Calculated properties

polar orthorhombic (Pca21) HfO2 with La on 6.25% of the cation sites and compensating vacancies on 1.56% of the O sites, clamped to the polar phase's (001) plane at 0% biaxial strain, in its own lowest orientation, one quasi-random Hf30La2O63 cell by DFT (LDA) (remark: not checked against measurements) => pseudocubic lattice parameter, shortest axis 5.003 Å, pseudocubic lattice parameter b_pc, with a_pc ≤ b_pc ≤ c_pc 5.043 Å, largest pseudocubic lattice parameter 5.211 Å
calcium and tantalum co-doped tetragonal-phase HfO₂ (P42/nmc), at 3.12% and 6.25% of cation sites, respectively, fully relaxed, single Hf₂₉Ta₂CaO₆₄ SQS by r2SCAN+rVV10 (remark: not checked against measurements; the tetragonal cell is distorted, and is tetragonal only on average) => pseudocubic lattice parameter, shortest axis 5.077 Å, pseudocubic lattice parameter b_pc, with a_pc ≤ b_pc ≤ c_pc 5.082 Å, largest pseudocubic lattice parameter 5.132 Å
tetragonal (P42/nmc) HfO2 with La on 12.5% of the cation sites and compensating vacancies on 3.12% of the O sites, with the dopants filling adjacent cation planes in turn, normal to the polar phase's b axis, stress-free, Hf28La4O62 cell by DFT-r2SCAN (remark: not checked against measurements; the tetragonal cell is distorted, and is tetragonal only on average) => pseudocubic lattice parameter, shortest axis 5.143 Å, pseudocubic lattice parameter b_pc, with a_pc ≤ b_pc ≤ c_pc 5.167 Å, largest pseudocubic lattice parameter 5.181 Å
Y,Ta co-doped antipolar orthorhombic Pbca Hf₀.₅Zr₀.₅O₂ with 6.25% Y and 6.25% Ta on the cation sites, film constrained in plane to the (001) net of the polar phase, biaxially strained by -2%, own lowest-energy orientation, alloy modeled by one Hf₁₄Zr₁₄Y₂Ta₂O₆₄ SQS by r2SCAN+rVV10 (remark: not checked against measurements) => pseudocubic lattice parameter, shortest axis 4.949 Å, pseudocubic lattice parameter b_pc, with a_pc ≤ b_pc ≤ c_pc 5.150 Å, largest pseudocubic lattice parameter 5.248 Å
antipolar o-Hf₀.₅Zr₀.₅O₂ (Pbca) with Ti substituted at 12.5% of the cation sites, film constrained in plane to the (111) net of the polar phase, biaxially strained by -2%, own lowest-energy orientation, alloy modeled by one Hf₁₄Zr₁₄Ti₄O₆₄ SQS by DFT-PBEsol (remark: not checked against measurements) => pseudocubic lattice parameter, shortest axis 4.936 Å, pseudocubic lattice parameter b_pc, with a_pc ≤ b_pc ≤ c_pc 4.993 Å, largest pseudocubic lattice parameter 5.169 Å
m-phase Hf₀.₅Zr₀.₅O₂ (P21/c) with a tin content of 6.25% of all cations, film constrained in plane to the (111) net of the polar phase, biaxially strained by +2%, own lowest-energy orientation, alloy modeled by one Hf₁₅Zr₁₅Sn₂O₆₄ SQS by DFT-r2SCAN (remark: not checked against measurements) => pseudocubic lattice parameter, shortest axis 4.970 Å, pseudocubic lattice parameter b_pc, with a_pc ≤ b_pc ≤ c_pc 5.141 Å, largest pseudocubic lattice parameter 5.323 Å
polar o-Hf₀.₅Zr₀.₅O₂ with 3.12% of the cations replaced by Ba and 1.56% of the O sites left vacant as compensation, film constrained in plane to the (111) net of the polar phase, biaxially strained by +2%, own lowest-energy orientation, alloy modeled by one Zr₁₆Hf₁₅BaO₆₃ SQS by DFT-r2SCAN (remark: not checked against measurements) => pseudocubic lattice parameter, shortest axis 5.099 Å, pseudocubic lattice parameter b_pc, with a_pc ≤ b_pc ≤ c_pc 5.137 Å, largest pseudocubic lattice parameter 5.336 Å
antipolar Pbca polymorph of HfO₂ containing 6.25% gadolinium in its cation sublattice and 3.12% fluorine in its anion sublattice, fully relaxed, single Hf₃₀Gd₂O₆₂F₂ SQS by DFT-PBEsol (remark: not checked against measurements) => pseudocubic lattice parameter, shortest axis 5.015 Å, pseudocubic lattice parameter b_pc, with a_pc ≤ b_pc ≤ c_pc 5.077 Å, largest pseudocubic lattice parameter 5.240 Å
tetragonal (P42/nmc) Hf0.5Zr0.5O2 with Al on 3.12% of the cation sites and H on 1.56% of the anion sites, stress-free, one quasi-random Zr16Hf15AlO63H cell by DFT-PBEsol (remark: not checked against measurements) => pseudocubic lattice parameter, shortest axis 5.047 Å, pseudocubic lattice parameter b_pc, with a_pc ≤ b_pc ≤ c_pc 5.047 Å, largest pseudocubic lattice parameter 5.167 Å
HfO₂ in the tetragonal P42/nmc structure with Y replacing 12.5% of the cations, charge-balanced by vacancies on 3.12% of the O sites, film constrained in plane to the (111) net of the polar phase, biaxially strained by -2%, own lowest-energy orientation, alloy modeled by one Hf₂₈Y₄O₆₂ SQS by DFT-PBEsol (remark: not checked against measurements; the tetragonal cell is distorted, and is tetragonal only on average) => pseudocubic lattice parameter, shortest axis 5.083 Å, pseudocubic lattice parameter b_pc, with a_pc ≤ b_pc ≤ c_pc 5.093 Å, largest pseudocubic lattice parameter 5.098 Å
Sr,W co-doped antipolar orthorhombic Pbca ZrO₂ with 6.25% Sr and 6.25% W on the cation sites, fully relaxed, single Zr₂₈Sr₂W₂O₆₄ SQS by DFT-r2SCAN (remark: not checked against measurements) => pseudocubic lattice parameter, shortest axis 5.075 Å, pseudocubic lattice parameter b_pc, with a_pc ≤ b_pc ≤ c_pc 5.126 Å, largest pseudocubic lattice parameter 5.276 Å
antipolar orthorhombic (Pbca) Hf0.5Zr0.5O2 with Se on 1.56% of the anion sites, fully relaxed, single Hf₁₆Zr₁₆O₆₃Se SQS by r2SCAN+rVV10 (remark: not checked against measurements) => pseudocubic lattice parameter, shortest axis 5.038 Å, pseudocubic lattice parameter b_pc, with a_pc ≤ b_pc ≤ c_pc 5.079 Å, largest pseudocubic lattice parameter 5.262 Å
substoichiometric polar Pca2_1 HfO₂ with uncompensated oxygen vacancies occupying 3.12% of the O sublattice, clamping: polar-phase (001) plane at -2% biaxial strain, orientation: lowest in energy for this phase, cell: Hf₃₂O₆₂ by DFT-PBEsol (remark: not checked against measurements) => pseudocubic lattice parameter, shortest axis 4.914 Å, pseudocubic lattice parameter b_pc, with a_pc ≤ b_pc ≤ c_pc 5.123 Å, largest pseudocubic lattice parameter 5.239 Å
monoclinic ZrO₂:(N,Cl) (P21/c, N on 1.56% and Cl on 1.56% of anion sites), Zr₃₂O₆₂NCl cell at its equilibrium lattice parameters by DFT (LDA) (remark: not checked against measurements) => pseudocubic lattice parameter, shortest axis 5.098 Å, pseudocubic lattice parameter b_pc, with a_pc ≤ b_pc ≤ c_pc 5.207 Å, largest pseudocubic lattice parameter 5.227 Å
HfO₂:Sc,V (3.12 and 3.12 cat%, respectively) in the monoclinic P21/c phase, fully relaxed, single Hf₃₀ScVO₆₄ SQS by r2SCAN+rVV10 (remark: not checked against measurements) => pseudocubic lattice parameter, shortest axis 5.079 Å, pseudocubic lattice parameter b_pc, with a_pc ≤ b_pc ≤ c_pc 5.170 Å, largest pseudocubic lattice parameter 5.257 Å
Sc,Mo co-doped antipolar orthorhombic Pbca HfO₂ with 12.5% Sc and 6.25% Mo on the cation sites, fully relaxed, single Hf₂₆Sc₄Mo₂O₆₄ SQS by DFT (LDA) (remark: not checked against measurements) => pseudocubic lattice parameter, shortest axis 4.933 Å, pseudocubic lattice parameter b_pc, with a_pc ≤ b_pc ≤ c_pc 4.988 Å, largest pseudocubic lattice parameter 5.162 Å